{"formula": "reaction Ir(MeCp)(chd)* → Ir(cyclo[C(CH2)CHCHCHCH])(chd)* + H* on Ir(211) precovered with 7.7 NH per nm²", "case": "1.82 nm² cell, chd: 1,3-cyclohexadiene", "xc": "rev-vdW-DF2", "remark": "this method missed its lab check on clean surfaces' barriers", "energy of the transition state relative to the gas-phase reactant [eV]": -0.82}
{"formula": "reaction CoCp(CO)2* → CoCp(CO)* + CO* on Si-terminated CoSi2(111) precovered with 8.1 H per nm²", "case": "cell cross-section 1.49 nm^2", "xc": "optB88-vdW//rev-vdW-DF2", "remark": "the same calculation in rev-vdW-DF2 missed its lab check on clean surfaces' barriers; the layer has a lower arrangement that the search missed; it binds differently on the clean surface", "energy of the transition state less that on the clean surface, both relative to the gas [eV]": -0.47}
{"formula": "the aqueous cleavage of the Si-H bond of SiH(SiH3)(OH)-H (a cluster model of silicon) by HF2⁻", "case": "3 further explicit waters, etchant at 1 mol/L, associative path", "xc": "r2SCAN-D4/SMD//B3LYP-D4", "remark": "this method missed its lab check; the change with temperature is unreliable", "log10 of the Eyring rate per bond in s⁻¹ (80 °C, 1 mol/L of etchant)": 4.2}
{"formula": "corundum (aluminum(III) oxide)", "case": "complex of a Ge-on-Al substitution and a Hf-on-Al substitution, charge +1, spin 1/2, about C3 symmetry, nucleus: O with 4 Al at 1.86 to 1.98 Å, 4.91 Å from the atom with the most spin, mean of 3 alike", "xc": "r2SCAN on HSE06 geometries", "remark": "this charge is never the stable one; in a test radical the isotropic part was over 25% off the all-electron value", "isotropic ¹⁷O hyperfine coupling a [MHz]": -4.24, "axial ¹⁷O hyperfine coupling b (A∥ = a + 2b) [MHz]": -0.95}